Computed values

With r2SCAN meta-GGA, we obtain for non-crystalline SiO$_{2}$–SrO–CaO (59 mol% SiO$_{2}$, 33 mol% SrO, 8 mol% CaO) (remark: a learned potential made the glass) a static relative permittivity of 7.82.

Calculations on melt-quenched amorphous In₂O₃–ZnO–SnO₂ (29 mol% In₂O₃, 46.5 mol% ZnO, 24.5 mol% SnO₂) with r2SCAN meta-GGA (remark: a learned potential made the glass) yield a static relative permittivity of 14.3.

Calculations on melt-quenched amorphous (SiO₂)₀.₅₅₇(SrO)₀.₃₀₇(B₂O₃)₀.₁₃₆ with r2SCAN meta-GGA (remark: a learned potential made the glass) yield a static relative permittivity of 6.87.

Calculations on melt-quenched amorphous Hf₀.₆₁Al₀.₃₉O₁.₂₂N₀.₃₉ with r2SCAN meta-GGA (remark: a learned potential made the glass) yield a static relative permittivity of 16.6.

Calculations on melt-quenched amorphous (Ta₂O₅)₀.₄₄₉(TeO₂)₀.₅₅₁ with r2SCAN meta-GGA (remark: a learned potential made the glass) yield a static relative permittivity of 19.3.

With r2SCAN meta-GGA, we obtain for amorphous Hf63Al21La8Zr8 oxide (remark: a learned potential made the glass) a static relative permittivity of 17.5.

Calculations on melt-quenched amorphous Al₂O₃–Y₂O₃ (82 mol% Al₂O₃, 18 mol% Y₂O₃) with r2SCAN meta-GGA (remark: a learned potential made the glass) yield a static relative permittivity of 9.98.

With r2SCAN meta-GGA, we obtain for melt-quenched amorphous Se₄₀As₃₀Ge₃₀ (remark: a learned potential made the glass) a static relative permittivity of 14.0.